First-principles data

| compound | space group | system | theory | remark | result |
|---|---|---|---|---|---|
| SnMgSe₃ | R3̄, no. 148 | - | DFT-PBEsol | - | C33 82.63 GPa; C44 17.76 GPa; ν_H 0.339; v_L (polycrystal) 4.093 km/s; aggregate shear-wave velocity V_S 2.020 km/s; Debye temperature Θ_D from the average sound velocity 233.1 K |
| Sn₂Ag₂LaSr | P3̄m1, no. 164 | - | DFT-PBEsol | - | C33 52.02 GPa; C44 27.14 GPa; ν_H 0.254; v_L (polycrystal) 3.568 km/s; aggregate shear-wave velocity V_S 2.050 km/s; Debye temperature Θ_D from the average sound velocity 227.3 K |
| SrMgZn | P4/nmm | - | DFT-PBEsol | - | C33 41.15 GPa; C44 20.75 GPa; unscreened plasma energy averaged over polarisation directions 4.686 eV; unscreened plasma energy in the basal plane 5.437 eV; Drude plasma energy ħω_p along the c axis 2.599 eV; (ρλ)_avg over directions 14.03 10⁻¹⁶ Ω m² |
| AuSr₂O₂Br | R3̄m, no. 166 | - | DFT-PBEsol | - | C33 83.32 GPa; C44 14.09 GPa; ν_H 0.348; v_L (polycrystal) 3.592 km/s; aggregate shear-wave velocity V_S 1.734 km/s; Debye temperature Θ_D from the average sound velocity 204.9 K |
| Nb₂HfN₃ | P6̄m2, no. 187 | - | DFT-PBEsol | - | C33 633.3 GPa; C44 168.3 GPa; ν_H 0.253; v_L (polycrystal) 7.362 km/s; aggregate shear-wave velocity V_S 4.236 km/s; Debye temperature Θ_D from the average sound velocity 634.9 K |
| Rb₃P | P6₃/mmc, no. 194 | - | DFT-PBEsol | - | C33 30.23 GPa; C44 4.27 GPa; ν_H 0.335; v_L (polycrystal) 2.527 km/s; aggregate shear-wave velocity V_S 1.259 km/s; Debye temperature Θ_D from the average sound velocity 123.8 K |
| ordered Sr₀.₅Ba₀.₅CuAs | P3̄m1, no. 164 | - | DFT-PBEsol | - | C33 85.73 GPa; C44 37.75 GPa; ν_H 0.233; v_L (polycrystal) 4.375 km/s; aggregate shear-wave velocity V_S 2.581 km/s; Debye temperature Θ_D from the average sound velocity 300.0 K |
| CaPd2PGe | I4mm | - | DFT-PBEsol | - | C33 183.0 GPa; C44 48.10 GPa; unscreened plasma energy averaged over polarisation directions 4.620 eV; unscreened plasma energy in the basal plane 4.082 eV; Drude plasma energy ħω_p along the c axis 5.541 eV; (ρλ)_avg over directions 13.34 10⁻¹⁶ Ω m² |
| AgLiSO₄ | I4̄, no. 82 | - | PBEsol+D3 | - | C33 56.30 GPa; C44 1.10 GPa; ν_H 0.465; v_L (polycrystal) 3.876 km/s; aggregate shear-wave velocity V_S 0.989 km/s; Debye temperature Θ_D from the average sound velocity 140.5 K |
| ZnNi₃Ag₂ | P4/mmm, no. 123 | - | DFT-HSE06 | doubtful: it relaxed to a cell whose proportions differ from the given one's by over 8% | C33 152.3 GPa; C44 94.95 GPa; ν_H 0.343; v_L (polycrystal) 4.576 km/s; aggregate shear-wave velocity V_S 2.238 km/s; Debye temperature Θ_D from the average sound velocity 316.5 K |
| scheelite-type WBaO₄ | I4₁/a, no. 88 | input structure in space group C2/c | DFT-PBEsol | - | C33 83.02 GPa; C44 26.76 GPa; total energy with respect to the I41/a structure 0.000 meV atom⁻¹; ν_H 0.324; v_L (polycrystal) 3.861 km/s; aggregate shear-wave velocity V_S 1.971 km/s |
| ZnPd₅Ti | P4/mmm, no. 123 | - | DFT-PBEsol | - | C33 186.3 GPa; C44 92.16 GPa; ν_H 0.327; v_L (polycrystal) 4.966 km/s; aggregate shear-wave velocity V_S 2.519 km/s; Debye temperature Θ_D from the average sound velocity 339.8 K |